Within r²SCAN+rVV10, an α-In2Se3 monolayer (at -4% biaxial strain, uniform polarization reversal at fixed lattice, starting with the fourfold metal below and sixfold above, s is the path length over all atoms) (remark: not checked against measurements) is found to have a height of the middle anion above the metals' mean at s = 2.93 Å of 0.00 Å, a height of the middle anion above the metals' mean at s = 3.38 Å of -0.07 Å, a height of the middle anion above the metals' mean at s = 3.85 Å of -0.18 Å, a height of the middle anion above the metals' mean at s = 4.29 Å of -0.27 Å, a height of the middle anion above the metals' mean at s = 4.69 Å of -0.33 Å and a height of the middle anion above the metals' mean at s = 5.08 Å of -0.37 Å.